Computed values

* SiO2(101) (α-cristobalite, 4.9 single silanols/nm²), band of the antisymmetric deformation of CH3 bonded to Si (6 modes per cell) at the reacting site before the step O-SiMe3* + MoO2Cl2 → O-MoO2Cl* + SiMe3Cl (earlier: SiMe3(NMe2) binds at O-H and loses NMe2 as HNMe2), 1.6 nm² cell: rev-vdW-DF2 (remark: not checked against measurements) integrated IR absorption intensity per cell, polarised along the surface normal 9.1 km/mol
* amorphous InGaZnO4 surface with 6.9 OH groups per nm², band of the Si-H stretch of SiH2 bonded to two O (the lower in wavenumber of 2 such; one mode per cell) at the reacting site after the step O-H* + O-SiH2(NHtBu)* → (O)2SiH2* + tBuNH2 (earlier: SiH2(NHtBu)2 binds at O-H and loses NHtBu as tBuNH2), 1.2 nm² cell: GGA-PBEsol (remark: not checked against measurements; one small patch, and a learned potential made the glass; the product may have lower forms; rough, from few k-points) IR intensity per cell summed over both in-plane directions 360 km/mol
* bare GaN(10-10), C atom (bonded to F and 2 C, and to Ga of the surface; one of 2 alike) of intact adsorbed hexafluorobutadiene, coverage 1.01 per nm²: HSE06 ΔSCF on r²SCAN+rVV10 geometries (remark: not checked against measurements) ΔBE(C 1s) vs. gas-phase C4F6 C bonded to 2 C and F -3.36 eV
* amorphous indium gallium zinc oxide with an atomic ratio of In:Ga:Zn = 2:1:1, In atom (bonded to 5 O; 3.14 Å from the defect) at an O vacancy with one H 3.7 Å away (charge -1; as H on metal; the missing O was bonded to 1 In, 1 Ga and 1 Zn; the metals nearest to the vacant site are In at 2.2 Å, In at 2.6 Å, Ga at 3.3 Å, Zn at 3.6 Å and Ga at 3.8 Å): LAK on r²SCAN geometries (remark: such values missed their lab check, which had only other elements; a learned potential made the glass; it may ionize in a larger cell; metals trap two of the electrons, and in HSE06 such forms are almost never as stable as charge +1; includes a lasting rearrangement of the glass) ¹¹⁵In quadrupolar coupling constant C_Q 302 MHz
* ZrCp adsorbed on Al-terminated D023-ZrAl3(110): r²SCAN+rVV10//rev-vdW-DF2 (remark: the same calculation in rev-vdW-DF2 missed its lab check) formation energy relative to Zr(s), CH4(g) and H2(g) 3.96 eV
* wurtzite ZnO with Na on 16.7% of the cation sites and Y on 16.7% of the cation sites, stress-free, one quasi-random Zn32Na8Y8O48 cell: LDA (remark: the same calculation in HSE06 missed its lab check) theoretical band-gap energy (counting any defect levels) 1.07 eV
* Rh(CH2CHCH2)(CO)2(ad) → Rh(CH2CHCH2)(CO)(ad) + CO(ad) on RhSi(011) (MnP prototype, axis lengths b < a < c, Si-terminated) with Si precoverage 12.6 nm⁻², 1.58 nm² cell: harmonic transition-state theory on RPBE//rev-vdW-DF2 (remark: the barrier may be too high, as the path starts above the reactants' lowest state; the search may have missed a lower arrangement of the layer; may be too fast, as any rise to the separated fragments isn't counted) log10 of the reactive sticking probability at 300 °C -11.6
* MoSi2(110) surface step SiH2CH3(a) → SiHCH3(a) + H(a) (tetragonal phase, Mo/Si-terminated): RPBE//rev-vdW-DF2 (remark: not checked against measurements) reaction energy with each species adsorbed separately -0.26 eV